DFT results

| formula | symmetry | case | theory | remark | result |
|---|---|---|---|---|---|
| RbNiInCl6 | P312 | neutral Rb_i, 27-atom supercell, referenced to the pure elements | DFT-PBEsol | - | formation energy -1.7 eV |
| HfZr2TiSi8 | Amm2 | - | DFT-r2SCAN | - | lattice constant a 7.271 Å; lattice constant b 3.641 Å; lattice constant c 14.50 Å |
| La4YSc3O12 | P-1 | - | DFT-PBEsol | - | hole mass (harmonic mean over directions) 1.460 m_e; energy of mixing from LaScO3 and LaYO3 in the Pnma structure 11.60 meV/atom |
| Zn5TeS2Se2 | P1 | - | r2SCAN+D4 | - | volume 22 Å³/atom |
| (110)-oriented Ag2HgGeS2Te2 surface | Fmm2 | 15.0 Å slab | DFT (LDA) | doubtful: it includes the strain energy of another functional's geometry | surface energy 0.4 J/m2 |
| Ba2In2Bi2P | C2/m | - | HISS | - | density of states within about 0.2 eV of the Fermi level 0.222 states/eV per atom |
| V2CdCl6 | C2/m | sheet, 1 layer | r2SCAN+rVV10 | not the ground state | calculated band gap 2.3 eV |
| LiAgHgSnS3Te | P1 | - | DFT (LDA) | - | volume 24 Å³/atom |